Computed values

Within vdW-DF2, kesterite Cu2ZnSnSe4 (space group I-4) (-1% uniaxial strain along [100]) is found to have a strain energy of 0.282 meV atom⁻¹ and a longitudinal stress in uniaxial tension (+) or compression (−) of -0.325 GPa.

Li2HgGeS3Se (space group Cm) was studied in AM05, where its formation energy from the elements equals -0.73 eV per atom.

Mn2RuGaN (space group P4/mmm) was studied in r2SCAN-L, where its net magnetic moment μ equals 0.57 Bohr magnetons per atom.

MgAg2MnO4 (space group P2/m) was studied in PBEsol+SOC, where its net magnetic moment μ equals 0.37 Bohr magnetons per atom.